{"compound": "Si dangling bond (backed by three O) with added Cl near the interface of nitrided SiO2 on Si(001)", "system": "distance from interface 1 into the amorphous SiO₂: 5.9 Å", "method": "HSE", "remark": "one site in one model; the site was built around H, so may be tight; a lower structure may be missing; not checked against measurements", "binding energy (positive if bound) relative to a free Cl atom (charge 0 before and after) [eV]": 3.67, "binding energy (positive if bound) relative to a free Cl atom (Fermi level at the VBM of Si) [eV]": 3.49, "binding energy (positive if bound) relative to a free Cl atom (Fermi level at mid-gap of Si) [eV]": 3.67, "binding energy (positive if bound) relative to a free Cl atom (Fermi level at the CBM of Si) [eV]": 3.67}
{"compound": "V_O–Cl complex near the a-Al₂O₃/a-InGaZnO₄ interface", "system": "distance from interface 2 into the amorphous Al₂O₃: 0.4 Å", "method": "HISS", "remark": "one site in one model; includes a wider rearrangement of the stack; an unsure charge correction; a lower structure may be missing; not checked against measurements", "binding energy (positive if bound) relative to a free Cl atom (Fermi level at the VBM of amorphous InGaZnO4) [eV]": -1.58, "binding energy (positive if bound) relative to a free Cl atom (Fermi level at mid-gap of amorphous InGaZnO4) [eV]": 0.20, "binding energy (positive if bound) relative to a free Cl atom (Fermi level at the CBM of amorphous InGaZnO4) [eV]": 1.98}
{"compound": "Si dangling bond (backed by two N and one O) with added Cl near the interface of SiO2 on Si3N4", "system": "distance from interface 2 into the amorphous Si₃N₄: 0.7 Å", "method": "r²SCAN", "remark": "one site in one model; the site was built around H, so may be tight; a lower structure may be missing; not checked against measurements", "binding energy (positive if bound) relative to a free Cl atom (charge 0 before and after) [eV]": 4.24, "binding energy (positive if bound) relative to a free Cl atom (Fermi level at mid-gap of amorphous Si3N4) [eV]": 4.18, "binding energy (positive if bound) relative to a free Cl atom (Fermi level at the CBM of amorphous Si3N4) [eV]": 2.40}
{"compound": "O vacancy with added Cl near the amorphous SiO₂/amorphous InGaZnO₄ interface (model 2)", "system": "distance from interface 1 into the amorphous InGaZnO₄: 3.2 Å", "method": "r²SCAN", "remark": "one site in one model; a nearby site is lower; a lower state of another sort isn't counted; a lower structure may be missing; not checked against measurements", "binding energy (positive if bound) relative to a free Cl atom (Fermi level at the VBM of amorphous InGaZnO4) [eV]": 2.51, "binding energy (positive if bound) relative to a free Cl atom (Fermi level at mid-gap of amorphous InGaZnO4) [eV]": 3.27}